Computed values

Formula, Space group, Functional, Remark, net magnetization [μ_B/atom]
GdIrSnH₂, P6₃/mmc, r2SCAN, the magnetic order is undecided, 1.47
magnesium scandium sulfide, C2/m, r2SCAN+rVV10, -, 0.00